DFT results

Within DFT-PBEsol, C11b PdTi<sub>2</sub> is found to have a lowest optical phonon at the zone centre (negative if imaginary) of 158.1 cm⁻¹.
Within DFT-PBEsol, NiAs-type BaO (remark: doubtful: two programs disagree under PBEsol) is found to have a mean linear thermal expansion coefficient at 300 K of 15.65 10⁻⁶/K. Experiment gives BaO (Fm-3m) a linear thermal expansion coefficient of 12.8 10⁻⁶/K.